First-principles data

| Crystal | Space group | System | Method | Remark | Mean distance from the Ge site to its 4 nearest neighbours [Å] |
|---|---|---|---|---|---|
| GeCO4 | Cc | on the lattice of SiCO4 | PBEsol | doubtful | 1.762 |